DFT results

| Compound | System | Functional | Shortest distance from the molecule's Si to an inhibitor's H [Å] | Height of the precursor's Si above the undisturbed layer's top heavy atom [Å] | Net Bader charge of the adsorbed molecule [e] |
|---|---|---|---|---|---|
| bare (110) face of molybdenum | bis(diethylamino)silane adsorbed on a full inhibitor layer of (dimethylamino)trimethylsilane (bound by SiMe3(NMe2) → SiC5H14N* + ½ H2; 2.0 per nm²), 1.54 nm² cell | r2SCAN+rVV10 | 2.89 | 1.2 | -0.01 |